Cu4La2O7 (C2/m, no. 12)
functional: r2SCAN+rVV10
calculated least direct gap: 0.63 eV

B2CN2 (R3m, no. 160)
functional: hybrid DFT (HSE06)
calculated least direct gap: 5.79 eV

MnNiBi2O6 (P21/c, no. 14)
functional: DFT (r2SCAN)
calculated least direct gap: 1.24 eV

Th2OSe3 (P-3m1)
functional: hybrid DFT (HSE06)
calculated least direct gap: 2.93 eV

MoSrF4 (I4/mcm, no. 140)
functional: r2SCAN+U
calculated least direct gap: 3.74 eV

CaLa2ZrO6 (P21/c)
functional: r2SCANh
calculated least direct gap: 5.87 eV
density: 5.77 g/cm³
energy above competing phases: -1 meV/atom

beta-BiAgSe2
functional: DFT-PBE
calculated least direct gap: 0.84 eV

Gd5H7S4 (R3m, no. 160)
functional: DFT-PBE
calculated least direct gap: 0.88 eV